First-principles data

r²SCAN gives a neutral C vacancy (site 4 of 4) in Si2C3 in I-4m2 (50-atom cell, C-rich) an E_f of 4.05 eV. PBE gives the neutral O self-interstitial (Oᵢ) in ordered AlIn₀.₅Ga₀.₅O₃ in P-3m1 (30-atom cell, from the pure elements) an E_f of 2.00 eV. r²SCAN predicts that the neutral Al vacancy (VAl) (next to 9 Al and 3 Mo) in Al₅Mo in P-1 (36-atom cell, Mo-rich) has an E_f of 1.05 eV. PBE predicts that the neutral In vacancy (VIn) in ordered In₀.₅Ga₀.₅P₀.₅As₀.₅ in P3m1 (36-atom cell, from the pure elements) has an E_f of 3.57 eV. r2SCAN+rVV10 predicts that the neutral C vacancy (VC) (site 2 of 2) in TaC (tantalum(IV) carbide) in P6₃mc (32-atom cell, Ta-rich) (remark: doubtful: it includes the strain energy of another functional's geometry) has an E_f of 1.29 eV. PET-MAD-S 1.6 (machine-learned potential) predicts that the neutral Pd vacancy (VPd) in PdPtSi in I-4m2 (24-atom cell, from the pure elements) (remark: doubtful) has an E_f of 1.39 eV. LDA predicts that the neutral Si self-interstitial (Siᵢ) in ordered Ge₀.₅Si₀.₅O₂ in C222₁ (24-atom cell, from the pure elements) (remark: doubtful: it includes the strain energy of another functional's geometry) has an E_f of 1.69 eV. PET-OMat-S+D3(BJ) (machine-learned potential) gives a neutral Ga vacancy in GaAlO3 in R32 (40-atom cell, from the pure elements) an E_f of 8.80 eV.